DFT results

Within r²SCAN, kyawthuite (BiSbO4) (C2/c) is found to have an ε_static (point-charge screening) of 19.5.

Within r²SCAN, chalcopyrite ZnSiAs2 (I-42d) is found to have an ε_static (point-charge screening) of 12.6.

triclinic Cu2 Ge1 S2 Te2 Zn1 (P1) was studied in r²SCAN+rVV10, where its ε_static (point-charge screening) equals 13.9.

triclinic Cs1 In2 Sc3 Se6 (P-1) was studied in r²SCAN, where its ε_static (point-charge screening) equals 15.5.

trigonal As2 Ca3 In2 Mg3 Sb1 Si3 Tl1 (P31m) was studied in r²SCAN, where its ε_static (point-charge screening) equals 24.0.

Within r²SCAN+rVV10, tetragonal Ca4 Mg1 Se4 Te1 (I4/m) is found to have an ε_static (point-charge screening) of 14.6.

Within r²SCAN, orthorhombic Ca7 Mg2 Se5 Te4 (Imm2) is found to have an ε_static (point-charge screening) of 14.7.

Within r²SCAN, rhombohedral O12 Ti1 V4 (R-3) is found to have an ε_static (point-charge screening) of 25.5.

monoclinic Bi1 S6 Sb3 (P21/m) was studied in r²SCAN+rVV10, where its ε_static (point-charge screening) equals 45.9.

Within r²SCAN, CaLu2ZrSeS5 (Cm) is found to have an ε_static (point-charge screening) of 15.3.

trigonal Ge3 Se2 Te1 (P3m1) was studied in r²SCAN+rVV10, where its ε_static (point-charge screening) equals 71.6.

Within r²SCAN+rVV10, trigonal ordered GaSe0.5S0.5 (P-3m1) is found to have an ε_static (point-charge screening) of 8.3.

GeSiP2 (R3m) was studied in r²SCAN, where its ε_static (point-charge screening) equals 8.8.

Within r²SCAN+rVV10, Ca2MgSn2S5 (R-3m) is found to have an ε_static (point-charge screening) of 49.3.

tetragonal Ca4 Mg1 S5 (I4/m) was studied in r²SCAN, where its ε_static (point-charge screening) equals 19.0.

Within r²SCAN, orthorhombic Cu1 S2 Y1 (Pnma) is found to have an ε_static (point-charge screening) of 14.3.